{"compound": "Zr₂TiSiO₈", "space_group": "C222", "method": "HSE06", "remark": "doubtful", "hole conductivity effective mass (directional harmonic mean) [m_0]": 2.842}
{"compound": "In₄PN₂Sb", "space_group": "Pm", "method": "HISS", "theoretical Eg [eV]": 0.0}
{"compound": "Mg₂Pt", "space_group": "I4/mcm", "system": "fixed Mg₂Ni cell", "method": "BEEF-vdW", "electronic density of states near the Fermi level (within about 0.2 eV) [states/eV per atom]": 0.261}
{"compound": "ZrVSb", "space_group": "I4/mmm", "method": "PBEsol", "theoretical Eg [eV]": 0.0}
{"compound": "TaNbCu₃Al₃", "space_group": "P4mm", "method": "WC", "electronic density of states near the Fermi level (within about 0.2 eV) [states/eV per atom]": 0.524}
{"compound": "ordered Hg₀.₇₅Zn₀.₂₅Te", "space_group": "I-42m", "method": "r2SCAN+D3(BJ)+SOC", "formation energy from the elements [eV atom⁻¹]": -0.3}
{"compound": "IrNi₅", "space_group": "Cmmm", "system": "(010) in-plane biaxial strain of -0.75%", "method": "r2SCAN", "electronic density of states near the Fermi level (within about 0.2 eV) [states/eV per atom]": 1.134, "spin polarisation in the vicinity of the Fermi level [%]": -67.74, "maximum spin magnetic moment on a single atom [μB]": 0.850, "strain energy Es [meV/atom]": 1.091, "direction-averaged in-plane stress σip (positive for tension) [GPa]": -2.220}
{"compound": "Mg2ZnCo2O5", "space_group": "Imm2", "method": "PBEsol", "atomic volume [Å³/atom]": 12}
{"compound": "chalcopyrite MgSiP₂", "space_group": "I-42d", "system": "shear strain of +0.75% between the [100] and [001] directions", "method": "PBEsol", "remark": "without LO-TO splitting", "top zone-centre optical mode [cm^-1]": 480}
{"compound": "Ba₂RuH₆", "space_group": "Fm-3m", "method": "TPSSh", "theoretical smallest direct gap [eV]": 3.116}
{"compound": "In6Sb3Te2Se", "space_group": "C2/m", "method": "WC", "electronic density of states near the Fermi level (within about 0.4 eV) [states/eV per atom]": 0.388}
{"compound": "SrIn₃", "space_group": "R-3m", "method": "r2SCAN", "electronic density of states near the Fermi level (within about 0.2 eV) [states/eV per atom]": 0.330, "average band velocity magnitude at EF [10⁵ m/s]": 7.687, "orientationally averaged unscreened plasma frequency [eV]": 4.359, "in-plane Drude plasma frequency [eV]": 4.459, "unscreened plasma frequency along c [eV]": 4.151, "directionally averaged resistivity–mean free path product [10⁻¹⁶ Ω m²]": 22.61}
{"compound": "Sr2MgSe3", "space_group": "P-3m1", "method": "HSE06", "theoretical smallest direct gap [eV]": 3.231}
{"compound": "CoPd₅", "space_group": "P-62m", "method": "SevenNet-0 (machine-learned potential)", "atomic volume [Å³/atom]": 15}
{"compound": "Rb₂NaInF₆", "space_group": "I4/m", "system": "(110) in-plane biaxial strain of +2.4%", "method": "LDA", "theoretical smallest direct gap [eV]": 5.172}
{"compound": "Li₂SnO₃", "space_group": "Cmmm", "system": "+2.4% axial strain along [100] at fixed cross-section", "method": "TASK", "theoretical smallest direct gap [eV]": 4.251}